Computed values

Formula	Space group	Case	Functional	Result
HfZr5TiN7	No. 8	-	PBEsol	DOS near EF (about ±0.4 eV) 0.339 states/eV per atom
WTi2VC4	No. 166	neutral vacancy on the C sublattice (next to 3 Ti and 3 V), 32-atom simulation cell	TM	DOS near EF (about ±0.4 eV) 0.389 states/eV per atom
Sn3AsTe2	No. 2	substitutional Se on the Te site, on 1 of 12 sublattice sites	r2SCAN	DOS near EF (about ±0.4 eV) 0.396 states/eV per atom
PtAg2Cu3	Cm	-	PBEsol	DOS near EF (about ±0.4 eV) 0.321 states/eV per atom
MnFe4CoNi2	P2/m	-	r2SCAN	DOS near EF (about ±0.4 eV) 0.860 states/eV per atom; DOS spin polarization near EF -52.53 %; maximum atom-resolved spin moment 2.981 Bohr magnetons
Mo7Ni	No. 229	-	r2SCAN	DOS near EF (about ±0.4 eV) 0.841 states/eV per atom
Sr2Ca3Pd2	No. 2	-	WC	DOS near EF (about ±0.4 eV) 0.572 states/eV per atom
MgLa2Pd3As4	P-4m2	neutral La vacancy, 40-atom cell	r²SCAN-L	DOS near EF (about ±0.4 eV) 0.372 states/eV per atom
CrAu3	I4/mmm	neutral Au vacancy (site 2 of 3), 32-atom cell	PBEsol	DOS near EF (about ±0.4 eV) 0.402 states/eV per atom; total spin magnetic moment of the cell 0.000 Bohr magnetons; maximum atom-resolved spin moment 3.713 Bohr magnetons
Hf2Ni	I4/mcm	-	LDA	DOS near EF (about ±0.4 eV) 1.026 states/eV per atom
Si5C7	No. 25	-	GFN1-xTB (tight binding)	DOS near EF (about ±0.4 eV) 0.112 states/eV per atom
Hf3Cu6Ga5	C2/m	neutral Ga vacancy (8-fold site), 28-atom cell	HSE06	DOS near EF (about ±0.4 eV) 0.319 states/eV per atom
ZnV2O4	No. 141	substitutional Sn on the vanadium site, on 1 of 8 sublattice sites	PBEsol	DOS near EF (about ±0.4 eV) 0.516 states/eV per atom; DOS spin polarization near EF -4.00 %; total spin magnetic moment of the cell 1.579 Bohr magnetons; maximum atom-resolved spin moment 1.679 Bohr magnetons
Fe3PtNi4	No. 166	neutral vacancy on the Pt sublattice, 32-atom simulation cell	r2SCAN	DOS near EF (about ±0.4 eV) 0.774 states/eV per atom; DOS spin polarization near EF -65.57 %; total spin magnetic moment of the cell 49.09 Bohr magnetons; maximum atom-resolved spin moment 3.092 Bohr magnetons
Sc3AuIn2	P4/mmm	Sn substituting for In, 1 in 8	optB88-vdW	DOS near EF (about ±0.4 eV) 0.891 states/eV per atom
Nb3S4	No. 176	-	mBEEF	DOS near EF (about ±0.4 eV) 0.427 states/eV per atom
L12 Ni3Ge	No. 221	substitutional In on the Ge site, on 1 of 8 sublattice sites	r²SCAN+SOC	DOS near EF (about ±0.4 eV) 0.724 states/eV per atom
Sc3Ir2Sn	No. 123	neutral vacancy on the Ir sublattice, 24-atom simulation cell	r2SCAN	DOS near EF (about ±0.4 eV) 0.532 states/eV per atom
TaW3Se6Te2	No. 25	substitutional Bi on the W site (site 2 of 3), on 1 of 6 sublattice sites	r²SCAN+rVV10	DOS near EF (about ±0.4 eV) 0.374 states/eV per atom
CaPt3B	No. 187	substitutional Ga on the B site, on 1 of 6 sublattice sites	PBEsol	DOS near EF (about ±0.4 eV) 0.245 states/eV per atom
Sn2SbSe4	No. 43	-	r2SCAN	DOS near EF (about ±0.4 eV) 0.308 states/eV per atom
ordered HfSSe0.25Te0.75	No. 156	-	HSE12s	DOS near EF (about ±0.4 eV) 0.182 states/eV per atom
Fe5Al3	No. 229	substitutional Pb on the Al site, on 1 of 12 sublattice sites	PBEsol	DOS near EF (about ±0.4 eV) 1.029 states/eV per atom; DOS spin polarization near EF -25.51 %; total spin magnetic moment of the cell 16.96 Bohr magnetons; maximum atom-resolved spin moment 2.261 Bohr magnetons
ZnHgBa4Cu2O8	I4/mmm	-	revTPSS	DOS near EF (about ±0.4 eV) 0.098 states/eV per atom